Simulation summary

crystal; method; remark; computed Eg of the dielectric [eV]
a-Ti0.9Y0.1O1.95–4H-SiC interface; dielectric-dependent PBE0; a learned potential made the glass; 4.66
a-Sc0.5Y0.5O1.09N0.27–4H-SiC interface; dielectric-dependent PBE0; a learned potential made the glass; 4.12
a-Al2Be2O5–GaN interface; dielectric-dependent PBE0; a learned potential made the glass; 7.67
a-AlTmO3–GaN interface; dielectric-dependent PBE0; "a learned potential made the glass; 4f levels left out"; 6.46
a-Y0.8Al0.2O0.91N0.39–4H-SiC interface; dielectric-dependent PBE0; a learned potential made the glass; 3.95
a-Si0.8Ti0.2O1.45N0.36–GaN interface; dielectric-dependent PBE0; a learned potential made the glass; 6.14
a-P0.8Al0.2O2.3–GaN interface; dielectric-dependent PBE0; a learned potential made the glass; 9.46
a-Sr2Y2O5–4H-SiC interface; dielectric-dependent PBE0; a learned potential made the glass; 5.11
a-Al0.8Ba0.2O0.85N0.37–GaN interface; dielectric-dependent PBE0; a learned potential made the glass; 4.73
a-Sc0.8Al0.2O1.5–4H-SiC interface; dielectric-dependent PBE0; a learned potential made the glass; 6.04
a-Hf0.9Al0.1O1.95–GaN interface; dielectric-dependent PBE0; a learned potential made the glass; 6.07
amorphous Ta2Ti2O9 on GaN; dielectric-dependent PBE0; a learned potential made the glass; 5.15
a-Si0.7Lu0.3O1.13N0.48–4H-SiC interface; dielectric-dependent PBE0; a learned potential made the glass; 6.25
a-Al0.6La0.4O0.91N0.39–4H-SiC interface; dielectric-dependent PBE0; a learned potential made the glass; 4.38
amorphous Mg0.5Si0.5O1.09N0.27 on 4H-SiC; dielectric-dependent PBE0; a learned potential made the glass; 6.35